crystal; symmetry; case; theory; result
HfIr₂In; I4/mmm; neutral vacancy on the hafnium sublattice, 32-atom host supercell, chemical potentials taken from the elemental phases; r²SCAN; defect formation energy 4.79 eV
PdNiGe; P4/nmm; nickel-site indium, 1 out of 8; r²SCAN; electronic DOS in a window of about ±0.4 eV centered on the Fermi energy 0.398 states/eV per atom
BiTe₂; C2/m; freestanding sheet, 1-layer slab; PBEsol+D3(BJ); electron effective mass m* 0.19 m_e
(100)-oriented LiBaGaP₂ surface; C2/m; thickness t = 10.8 Å; HSE06; IP 3.68 eV